DFT results

r2SCAN gives Mo₃Ru₄Ti [#139] a bulk modulus of 267 GPa. HSE06 predicts that Ga2Al4Sb3As3 [P3m1] has a calculated E_g^dir of 0.945 eV.